{"compound": "L12 Pt₃Zn", "method": "r²SCAN", "superconducting gap [meV]": 0.21, "gap spread [%]": 77, "London penetration depth [nm]": 37, "coherence length [nm]": 330, "Sommerfeld coefficient with phonon enhancement [mJ/(K² mol of formula units)]": 14, "states of both spins at Fermi level [per eV per atom]": 0.94}
{"compound": "AsTe", "space_group": "Fm-3m", "method": "PBEsol + SOC", "superconducting gap [meV]": 1.1, "gap spread [%]": 33, "London penetration depth [nm]": 25, "coherence length [nm]": 150, "Sommerfeld coefficient with phonon enhancement [mJ/(K² mol of formula units)]": 4.5, "states of both spins at Fermi level [per eV per atom]": 0.50}